DFT results

Formula	Symmetry	System	Method	Remark	Result
YAu6Al	#12	neutral aluminum vacancy (V_Al), vs. pure elements, 32 atoms/cell	r²SCAN	-	E_form 1.28 eV
H6AlO4I	#15	aluminum-site germanium (Ge_Al), substitution level 1/4	PBEsol+D3(BJ)	doubtful	computed largest E_g near the Fermi energy 1.892 eV